Crystal	Symmetry	Case	Theory	Calculated energy band gap [eV]
BaSr2In3	-	(101) film, about 8 Å thick ({310} on the underlying cubic axes)	HSE12s	0.00
CsTlO<sub>2</sub>	C2/m	-	evGW@r2SCAN	2.27
Te2AsPS	C2/m	-	DFT (LDA)	0.41
Hf2PtGa2	C2/m	(100) surface, 9.0 Å film	HISS+SOC	0.00
Ca<sub>2</sub>Rh	I4/mcm	(101) surface, 11.5 Å film	TM	0.00
La2NiCuO6	R-3	(11-20) surface, 5.4 Å film	DFT (PBEsol)	0.00
NiCuAl	Cmcm	(001) surface, 9.5 Å film	WC	0.00
Hf<sub>6</sub>CuTe<sub>2</sub>	-	(10-10)-oriented film, about 13 Å thick (on the ordered crystal's own axes), with Sn for the outermost Hf	rev-vdW-DF2	0.00
Co<sub>2</sub>Pt<sub>2</sub>NiAl	-	(110)-oriented film, about 8 Å thick	DFT (LDA)	0.00
IrPTe	Pbca	(001) surface, 18.3 Å film	TASK	0.98
YbPdBi	F-43m	(110) surface, 4.7 Å film	hybrid DFT (HSE06)	0.00
Cs<sub>2</sub>RbAsF<sub>6</sub>	Fm-3m	-	hybrid DFT (HSE06)	5.75
Fe<sub>3</sub>Si<sub>4</sub>	C2/m	-	HISS	0.00
In<sub>3</sub>Se<sub>2</sub>	Fdd2	(100) surface, 6.1 Å film	DFT (PBEsol)	0.00
TlInF<sub>3</sub>	I4/mmm	(101) surface, 12.7 Å film	HISS	0.00
Ti<sub>2</sub>RhNiSb<sub>2</sub>	R3m	(11-20) surface, 4.2 Å film	DFT (r2SCAN)	0.20